Computed values

When tetragonal CrMoO4 in P-421m is calculated with r2SCAN+U, the largest atom-resolved magnetic moment is 2.44 Bohr magnetons, the magnetisation μ0M is 0.73 T and the energy gain of the FM state over the most stable alternative spin configuration is 12 meV per magnetic atom.